Simulation summary

the study of doping limits (r2SCAN, against HSE06's band edges) gives Mg₃(PO₄)₂ (R3̄m, #166) a n-type doping limit below the conduction-band bottom of 2.04 eV and a p-type doping limit above the valence-band top of 1.84 eV. the study of doping limits (r2SCAN, against HSE06's band edges) predicts that LiCaSb (Pnma, #62) has a n-type doping limit below the conduction-band bottom of -0.38 eV, a p-type doping limit above the valence-band top of -1.05 eV and a lower doping limit of -1.05 eV. the study of doping limits (r2SCAN+rVV10, against HSE06's band edges) predicts that Na2Sn2Se3 (I213) has a n-type doping limit below the conduction-band bottom of 0.552 eV. the study of doping limits (r2SCAN, against HSE06's band edges) predicts that Ca₂CdAs₂ (Cmc2₁, #36) has a n-type doping limit below the conduction-band bottom of 0.13 eV and a p-type doping limit above the valence-band top of 0.08 eV.